{"compound": "(10-10)-oriented Hf3Ir3GaGe2 surface", "space_group": "No. 189", "system": "thickness t = 22.5 Å", "method": "DFT (PBEsol)", "N(E) within ~0.2 eV of E_F [states/eV per atom]": 0.452}
{"compound": "Rh7Al3", "space_group": "C2/m", "system": "(110) surface, 7.8 Å film", "method": "DFT (r2SCAN)", "N(E) within ~0.2 eV of E_F [states/eV per atom]": 0.866}
{"compound": "(100)-oriented IrSn4 surface", "space_group": "No. 125", "system": "thickness t = 12.7 Å", "method": "HSEsol", "remark": "doubtful", "N(E) within ~0.2 eV of E_F [states/eV per atom]": 0.423}
{"compound": "Sn4Bi2P", "space_group": "No. 166", "method": "hybrid DFT (HSE06)", "N(E) within ~0.2 eV of E_F [states/eV per atom]": 0.403}